Calculations on a nanosheet of Bi4Sb2Te9 (space group C2/m) (2-layer slab) with LDA yield an electron affinity of 4.7 eV.
With GGA-PBE, we obtain for an ordered Mg0.5Zn0.5O(110) slab (space group P4/mmm) (8.6 Å thick layer) an ionization potential of 4.6 eV.
Calculations on the (110) surface of GeSiO4 (space group C2221) (10.0 Å film) with GGA-PBEsol yield a surface energy of 1.0 J/m².
With GGA-PBE, we obtain for the (010) surface of InGa3AlAs5 (space group Cm) (6.2 Å film) a mean distance to the nearest neighbour of 2.500 Å, a distance between the film's outermost nuclei of 4.826 Å and a shortest distance between two atoms of 2.453 Å.
Calculations on a ZnBeO2(110) slab (space group I-42d) (9.1 Å thick layer) with GGA-PBEsol yield an electron affinity of 3.8 eV.
With LDA, we obtain for a nanosheet of ordered Sb2Se1.5Te0.75S0.75 an energy of formation of -0.2 eV per atom.
Calculations on a tin substitutional on bismuth in a sheet of ordered BiSbS1.5Te1.5 (1/4 substitution) with HSEsol (remark: doubtful) yield a net spin moment of the cell of 0.499 μB and a largest spin moment on one atom of 0.092 μB.
Calculations on a neutral titanium-on-manganese antisite defect in CoMnTi2 (space group Fm-3m) (pure-element reservoirs, 32-atom supercell) with GGA-PBEsol yield a defect formation energy of 1.6 eV.
Calculations on TiZrHfN3 (space group Imm2) with SevenNet-l3i5 (machine-learned potential) yield a shear modulus (Hill average) of 126.8 GPa, a Young's modulus (Hill average) of 325.6 GPa, a Poisson's ratio (Hill average) of 0.283, a longitudinal speed of sound in a polycrystal of 6.892 km/s, a transverse speed of sound in a polycrystal of 3.788 km/s and an elastic Debye temperature of 560.9 K.
Calculations on Ni3Co2Fe (space group P4mm) with GGA-PBEsol yield a computed band gap of 0.0 eV.
With GGA-PBE, we obtain for an ordered Si0.5Ge0.5(110) slab (space group Imm2) (d_slab = 10.3 Å, hydrogen termination) an ionization potential of 4.5 eV.
Calculations on a nanosheet of ordered Sn0.5Ge0.5SSe with RPBE+D3 (remark: doubtful: the cell and its end members may not have kept one structure) yield an energy of mixing from SnSSe and GeSSe as such sheets of 18.46 meV/atom.